Computed values

crystal; space group; system; functional; remark; result
Ba2Ga6O11; Pnnm; Si_Ga, Wyckoff position 8h (0.11, 0.29, 0.21), at the chemical potential limit most favourable to the defect; r2SCAN with HSE06 band edges; -; "defect formation energy at the valence band maximum (q = +1) -3.04 eV; defect formation energy at the valence band maximum (q = 0) 1.47 eV"
Cu2CdGeTe3S; Cm; In_Cd, in the growth limit that most favours this defect; r2SCAN+rVV10 with HSE06 band edges; -; "defect formation energy at the valence band maximum (q = +1) -0.07 eV; defect formation energy at the valence band maximum (q = 0) 0.67 eV; defect formation energy at the valence band maximum (q = -1) 2.04 eV"
TlLuTe2; R-3m; Te vacancy, in the growth that favours it most; r2SCAN+rVV10 with HSE06 band edges; further charges may be stable; "defect formation energy at the valence band maximum (q = +2) 2.22 eV; defect formation energy at the valence band maximum (q = +1) 2.23 eV; defect formation energy at the valence band maximum (q = 0) 2.50 eV"
La3Mo4O16F; P-1; Dy_La, Wyckoff 2i, x = 0.22, y = 0.72, z = 0.38, growth conditions giving the defect its lowest formation energy; r2SCAN with HSE06 band edges; -; defect formation energy at the valence band maximum (q = 0) 0.35 eV